DFT results

formula; symmetry; theory; energy relative to the competing phase assemblage in the random-phase approximation [meV per atom]
Be2GaSi2N5; Cc; the RPA on the rivals' mixture (on r2SCAN's orbitals); 35
YZr2VO8; I-42m; the RPA on the rivals' mixture (on r2SCAN's orbitals); 61
Lu2ZrWRu4; R-3m; the RPA on the rivals' mixture (on r2SCAN's orbitals); 47
Nb3N5; Cmcm; the RPA on the rivals' mixture (on r2SCAN's orbitals); 128
LaPdGe2; Cmcm; the RPA on the rivals' mixture (on r2SCAN's orbitals); 1
Sc2Ti2N3; R-3m; the RPA on the rivals' mixture (on r2SCAN's orbitals); 61
NiGe2 (nickel digermanide); Cmce; the RPA on the rivals' mixture (on r2SCAN's orbitals); 86
NaHg2AlTe4; I-42m; the RPA on the rivals' mixture (on r2SCAN's orbitals); 27